Mo (#229), oxygen interstitial defect, under 1 bar of O2, if no compound forms
functional: RPBE on rescaled r2SCAN geometries
remark: the same calculation in r2SCAN missed its lab check on heats of solution
log10 of the equilibrium concentration of dissolved O in atoms per host atom at 100 °C: -7.5
log10 of the equilibrium concentration of dissolved O in atoms per host atom at 400 °C: -5.5
log10 of the equilibrium concentration of dissolved O in atoms per host atom at 800 °C: -4.5

AlN₂Ti (#141), oxygen interstitial defect, O takes a site of N and pushes that atom out, under 1 bar of O2, if no compound forms
functional: r2SCAN+rVV10 on rescaled r2SCAN geometries
remark: not checked against measurements
log10 of the equilibrium concentration of dissolved O in atoms per host atom at 100 °C: -11.3
log10 of the equilibrium concentration of dissolved O in atoms per host atom at 400 °C: -8.4
log10 of the equilibrium concentration of dissolved O in atoms per host atom at 800 °C: -7.0

TiSi2 (Cmcm), interstitial O, under 1 bar of O2, if no compound forms
functional: r2SCAN+rVV10 on rescaled r2SCAN geometries
remark: not checked against measurements; beyond the dilute limit, so only a formal value
log10 of the equilibrium concentration of dissolved O in atoms per host atom at 100 °C: 4.9
log10 of the equilibrium concentration of dissolved O in atoms per host atom at 400 °C: 0.5
log10 of the equilibrium concentration of dissolved O in atoms per host atom at 800 °C: -1.5

Ni3Si (Pm-3m), interstitial O, under 1 bar each of H2O and H2, if no compound forms
functional: PBEsol on rescaled r2SCAN geometries
remark: not checked against measurements
log10 of the equilibrium concentration of dissolved O in atoms per host atom at 100 °C: -50.0
log10 of the equilibrium concentration of dissolved O in atoms per host atom at 400 °C: -28.7
log10 of the equilibrium concentration of dissolved O in atoms per host atom at 800 °C: -18.7